Computed values

anatase cell of 8 TiO2 units with 1 Er and 1 Ta occupying Ti positions, most favorable arrangement found, P1 symmetry, no external stress, a ≤ b in the ideal anatase frame / PBEsol on r²SCAN+rVV10 geometries (remark: not checked against measurements) / mean Born effective charge of Ta along a: 8.74 e / mean Born effective charge of Ta along b: 7.19 e / mean Born effective charge of Ta along c: 6.96 e / mean Born effective charge of O along a: -3.15 e / mean Born effective charge of O along b: -3.04 e / mean Born effective charge of O along c: -2.68 e